Computed values

silicon in No. 227, ordered alloy with Te on 1 of 16 Si sites, neutral Si<sub>15</sub>Te supercell, space group R3m, uniaxial tension along [111], all other stress components relaxed by DFT-r2SCAN (remark: the cell distorts with no load, and only one orientation of that was followed; a metastable form, as the cell has a lower one with no load) => transverse strain (perpendicular to the load and to [1-10], at 15% tensile strain) -1.9 %, transverse strain (perpendicular to the load and to [1-10], at 16.2% tensile strain) -1.9 %, transverse strain (perpendicular to the load and to [1-10], at 16.9% tensile strain) -1.9 %, transverse strain (perpendicular to the load and to [1-10], at 17.2% tensile strain) -1.9 %, transverse strain (perpendicular to the load and to [1-10], at 17.5% tensile strain) -1.8 %
reaction Ir(cod)Cp(g) + 67/4 O2(g) → Ir(s) + 12 CO2(g) + CO(g) + 17/2 H2O(g), cod: 1,5-cyclooctadiene by RPBE//rev-vdW-DF2 (remark: this method missed its lab check, putting depositions too far uphill) => electronic reaction energy -68.32 eV, reaction free energy with each gas at 1 bar (200 °C) -70.54 eV, reaction free energy with each gas at 1 bar (300 °C) -71.07 eV, reaction free energy with each gas at 1 bar (400 °C) -71.62 eV
Si vacancy with added H near the interface of SiO2 on Si0.75Ge0.25(001) strained to Si, z = 3.5 Å into Si<sub>0.75</sub>Ge<sub>0.25</sub>, with z = 0 at interface 1 by DFT-r2SCAN (remark: one site in one model; a nearby site is lower; a lower state of another sort isn't counted; includes a wider rearrangement of the stack; the defect moves or rebonds away from this site; not checked against measurements) => passivation reaction energy (negative if exothermic) exchanging atoms with H2 molecules (Fermi level at mid-gap of Si0.75Ge0.25) -1.24 eV
bare β-Si3N4(0001), N atom (bonded to N and O) of intact adsorbed N2O, coverage 0.67 per nm² by r2SCAN ΔSCF on r2SCAN+rVV10 geometries (remark: not checked against measurements; the surface is metastable, as it has a lower form; less sure, as electrons probably drifted into a level that the hole pulls down) => core-level N 1s binding-energy shift (relative to N bonded to N and O in gaseous N2O) -6.03 eV, final-state (screening) part of the N 1s shift (relative to N bonded to N and O in gaseous N2O) -3.96 eV
Si<sub>3</sub>H<sub>8</sub>* → SiH<sub>3</sub>SiH<sub>2</sub>* + SiH<sub>3</sub>* on tetragonal WSi<sub>2</sub>(112) (Si-terminated) with 12.9 O/nm² preadsorbed, supercell area of 1.24 nm² by harmonic transition-state theory on r2SCAN+rVV10//rev-vdW-DF2 (remark: the same calculation in rev-vdW-DF2 missed its lab check on clean surfaces' barriers; the surface itself rearranges; the layer rearranges into a higher form than its reference, and a lower one may exist; may include a further rebuilding of the surface; a lower path may have been missed; no saddle, and the path may rise further) => log10 of the backward rate constant in s⁻¹ (300 °C, per site at unit coverages) -10.5, log10 of the reaction probability per collision from the gas (300 °C, if the layer doesn't block it) -24.3
Ni in Fm-3m, B migration by the interstitial mechanism, ferromagnetic, at the highest saddle for diffusion in three dimensions, B next to 6 Ni by RPBE => vibrational energy ħω of B in the fixed host (lower of two modes across the path) 47 meV, vibrational energy ħω of B in the fixed host (higher of two modes across the path) 118 meV
4H-SiC in P63mc, Al on C's site, 4H polytype, hexagonal (h) C site, charge +3, 2 unpaired electrons, Al relaxed off the site, like an interstitial beside a vacancy, no free-carrier scattering, 1e20 defects/cm³, averaged over directions by HSE06 (partly with r2SCAN force constants) + T-matrix and Boltzmann transport (remark: the same calculation in r2SCAN missed its lab check on dopants that give free carriers; the defect's scattering is probably a little low; leaves out scattering by the defect's spin or reorientation; from a small supercell, whose images affect the defect strongly) => lattice thermal conductivity at 200 K 275 W/(m K), lattice thermal conductivity at 400 K 122 W/(m K), lattice thermal conductivity at 600 K 85.0 W/(m K)
nickel at the coincidence-lattice interface of rhodium (111) with the nitrogen-terminated (0001) face of WC-type TaN, Γ = 1/1.00 atoms/nm², 16:13 interface supercell, twisted by 13.9°, TaN lattice strained 1.5% and 1.5% by DFT-PBEsol (remark: the same calculation in r2SCAN missed its lab check; an idealized interface, with no sites tried inside the TaN; the fracture surfaces are metastable) => Rice-Wang change in the work of separation per solute atom (negative if embrittling) (solute on the TaN fracture surface) 0.20 eV
antipolar orthorhombic (Pbca) Hf<sub>0.5</sub>Zr<sub>0.5</sub>O<sub>2</sub> co-doped with 6.25 cat.% Ca and 12.5 cat.% Ta, zero external stress, random alloy modelled by one Hf<sub>13</sub>Zr<sub>13</sub>Ta<sub>4</sub>Ca<sub>2</sub>O<sub>64</sub> SQS by DFT-r2SCAN (remark: not checked against measurements) => energy relative to the polar Pca21 phase -10.7 meV per formula unit
amorphous Ga-Zn oxide (Ga:Zn = 1:1), Ga atom (with a share of the trapped electrons; neighbours O at 1.83, 1.92 and 1.94 Å; nearest metal Zn at 2.35 Å; 3.32 Å from the defect) at interstitial H (charge -1; as a hydroxyl; nearest metals Zn at 2.5 Å, Ga at 2.6 Å, Ga at 2.6 Å, Zn at 2.7 Å and Zn at 2.9 Å) by LAK on r2SCAN geometries (remark: such values missed their lab check; a learned potential made the glass; metals trap two of the electrons) => quadrupole coupling C_Q of ⁷¹Ga -33.5 MHz, field-gradient asymmetry η 0.15
hydroxylated monoclinic HfO2(-111), with 2.3 terminal OH and 2.3 bridging OH per nm², band of the Mo-O stretch of O bonded to Mo (one mode per cell) at the reacting site after the step O-H* + MoF6 → O-MoF5* + HF, 1.3 nm² cell by r2SCAN+rVV10 (remark: not checked against measurements; other bonds also changed, which the equation doesn't show; the product may have lower forms) => infrared intensity (per cell, field normal to the surface) 5.2 km/mol
an extra Be atom in amorphous Ru50Zr50, relaxed from the largest voids, mean over sites by RPBE on r2SCAN geometries (remark: not checked against measurements; a learned potential made the glass; some hops end in hardly any well) => solution energy at the easiest hop's saddle (against bulk Be) 0.50 eV
AlAs in F-43m, Al vacancy at the As core of the 90° Shockley partial, Burgers vector 1/6⟨112⟩, line along ⟨110⟩, glide plane (111), core structure: glide set, with the double-period reconstruction, one defect per 16.1 Å of line by HSE06 on r2SCAN geometries (remark: the same calculation in r2SCAN missed its lab check in Si; includes the potential of a charged line, which depends on the cell) => binding energy to the dislocation (positive if they attract, Fermi level at mid-gap, charge -3 at the core and -2 in the bulk) 1.94 eV, binding energy to the dislocation (positive if they attract, charge -3) 2.27 eV
(101)-oriented α-cristobalite SiO<sub>2</sub> with a single-silanol surface concentration of 4.9 × 10¹⁴ cm⁻², Br atom (bonded to Ta; Br-Ta 2.48 Å; one of 4 alike) of intact adsorbed TaBr5, θ = 0.61 nm⁻² by HSE06 ΔSCF on r2SCAN+rVV10 geometries (remark: its lab check passed, but had no case like this) => core-level Br 3d5/2 binding energy (from the vacuum level of the adsorbate-free surface, calibrated to one measured line) 74.66 eV
hexagonal gallium nitride, V<sub>N</sub>-Fe<sub>Ga</sub> associate, spin-polarized, total moment 5 μB at charge state +1 and 4 μB at charge state 0 by r2SCAN + one-dimensional multiphonon theory with HSE06 coupling (remark: the carrier changes its orbital on the way; other routes probably dominate; such values missed their lab check badly, and real capture can be far faster) => direct multiphonon capture cross-section at 300 K (hole capture at charge 0) 4e-19 cm²
SiO<sub>2</sub>/GaN (polar faces), N vacancy with added O (charge +1; 1.3 Å into the GaN from the interface at the Ga face (0001) of GaN; nearest its centre are O at 0.0 Å, Ga at 2.0 Å and Ga at 2.1 Å) in a stack by PBEsol on HSE06 geometries (remark: atoms' shifts narrowly missed their lab check; one small model of the interface) => initial-state Ga 2p binding-energy shift caused by the defect (one atom 2.0 Å from the defect's centre) 0.76 eV, initial-state Ga 2p binding-energy shift caused by the defect (one atom 2.1 Å from the defect's centre, the lower in value of 2 sorts there) 0.76 eV, initial-state Ga 2p binding-energy shift caused by the defect (mean over 2 atoms 2.1 Å from the defect's centre, the higher in value of 2 sorts there) 0.88 eV, initial-state O 1s binding-energy shift caused by the defect (mean over 2 atoms 3.0 Å from the defect's centre) 0.72 eV, initial-state N 1s binding-energy shift caused by the defect (mean over 2 atoms 3.1 Å from the defect's centre) 0.56 eV, initial-state N 1s binding-energy shift caused by the defect (mean over 4 atoms 3.2 Å from the defect's centre, the lower in value of 2 sorts there) 0.50 eV